Calculated properties

MS2 run on VSe₂ (vanadium diselenide) in P3̄m1 (remark: not the ground state) finished: net spin moment = 0.33 μB/atom
r2SCAN run on Li₄MnB₂O₆ in Pnnm finished: net spin moment = 0.38 μB/atom
r2SCAN run on Ca₂HfRuO₆ in P4/mmm (remark: doubtful) finished: net spin moment = 0.20 μB/atom
PBEsol run on Fe7Co5Ni2 in P2/m, +2% uniaxial strain along [001] finished: net spin moment = 2.06 μB/atom
PBEsol run on FePtNi₆ in P4/mmm, shear strain of +3.38% between the [100] and [001] directions finished: net spin moment = 0.86 μB/atom
vdW-DF2 run on WMoCo6 in P-6m2, +1% uniaxial strain along [11-20] finished: net spin moment = 0.23 μB/atom
PBE run on VAsCl, two-dimensional (2D) nanosheet, at the lattice parameters of VAsBr finished: net spin moment = 0.33 μB/atom
PBEsol run on CoPtCu₄ in R3̄m finished: net spin moment = 0.28 μB/atom
PBE run on LaY3Mn4Si4 in P4mm finished: net spin moment = 0.00 μB/atom
r2SCAN+rVV10 run on Ca₂Mn₂N in P4/mmm, biaxial ε_∥ = -1%, (001) plane finished: net spin moment = 0.00 μB/atom
PBE run on ScNi₄As₂ in P4₂/mnm finished: net spin moment = 0.00 μB/atom
LDA run on NaMnO2 in P-1, -3.6% biaxial strain in the (001) plane finished: net spin moment = 0.00 μB/atom
r2SCAN run on Li₂AgVF₆ in P2₁/c finished: net spin moment = 0.20 μB/atom
PBEsol run on Mn₂AgAl in P4/mmm, ferromagnetic configuration finished: net spin moment = 1.50 μB/atom
r2SCAN run on FeCoNi₂ in Pmma, biaxial ε_∥ = +1.6%, (001) plane finished: net spin moment = 1.49 μB/atom
PBE+U run on EuNb₃W₃Sn₅ in R3̄m finished: net spin moment = 0.58 μB/atom
SCAN run on CrTiCN in Cm, +3.6% biaxial strain in the (001) plane, other dimensions held finished: net spin moment = 0.00 μB/atom
r2SCAN run on MnZnAsF in P3m1, pressurized to 6 GPa finished: net spin moment = 1.22 μB/atom
r2SCAN run on EuIn2SiGe in I4mm finished: net spin moment = 1.40 μB/atom
LDA run on MgMn₂S₄ in Fd3̄m, -1.5% strain applied along the [110] axis finished: net spin moment = 0.57 μB/atom
PBE run on CoZn₅O₆ in Cm (remark: not the ground state) finished: net spin moment = 0.25 μB/atom
PBEsol run on CoCu in P6̄m2 finished: net spin moment = 0.82 μB/atom
PBE run on Y₃FeB₇ in Cmcm finished: net spin moment = 0.00 μB/atom
r2SCAN run on MoNi in R-3m, on the lattice of MoCu finished: net spin moment = 0.19 μB/atom
BLYP run on Fe₉Pt₂Pd in P4/mmm finished: net spin moment = 2.14 μB/atom
WC run on lambda-manganese dioxide (remark: not the ground state) finished: net spin moment = 1.00 μB/atom
PBEsol run on LaBiFe2O6 in R32, spins ferromagnetic finished: net spin moment = 0.58 μB/atom
WC run on HfFe₆Ga₆ in Immm finished: net spin moment = 0.79 μB/atom
PBEsol run on CoPtAl in F4̄3m finished: net spin moment = 0.59 μB/atom
PBEsol run on Ge2MnSe4, sheet finished: net spin moment = 0.43 μB/atom
PBE+U run on MnZn₇O₈ in P3m1 finished: net spin moment = 0.31 μB/atom
PBE run on AgCuO₄ in Imma finished: net spin moment = 0.03 μB/atom